Q: What does DFT-r2SCAN give for Rb2TcCl2I4(110) surface (C2/m) (12.2 Å thick)?
A: The density of states within about 0.2 eV of the Fermi level is 1.432 states/eV per atom.

Task: estimate the sX-LDA result for the (001) surface of ZrB12 (Fm-3m) (11.0 Å film).
Answer: density of states within about 0.2 eV of the Fermi level 0.130 states/eV per atom

Task: estimate the r2SCAN+D3(BJ)+SOC result for MoRuGe(11-20) surface (P-6m2) (10.5 Å thick).
Answer: density of states within about 0.2 eV of the Fermi level 0.689 states/eV per atom

Task: estimate the DFT-PBEsol result for Ta5Fe (P4/mmm).
Answer: density of states within about 0.2 eV of the Fermi level 0.831 states/eV per atom, spin polarisation near the Fermi level 5.64 % and largest spin moment on one atom 0.805 μB

Q: What does MVS give for a (110) film of TiPd2Sn (about 9 Å thick, with Pt for the outermost Pd)?
A: The density of states within about 0.2 eV of the Fermi level is 0.756 states/eV per atom.

Task: estimate the DFT-HSE06 result for Sc2CuGa2(010) surface (C2/m) (8.2 Å thick).
Answer: density of states within about 0.2 eV of the Fermi level 0.478 states/eV per atom

Task: estimate the HSE12 result for ZrTi4Ir (C2/m).
Answer: density of states within about 0.2 eV of the Fermi level 0.505 states/eV per atom

Q: What does WC give for RhCo (P4/mmm)?
A: The density of states within about 0.2 eV of the Fermi level is 1.788 states/eV per atom, the mean Fermi velocity is 3.134 10⁵ m/s, the spin polarisation near the Fermi level is -4.08 % and the largest spin moment on one atom is 1.647 μB.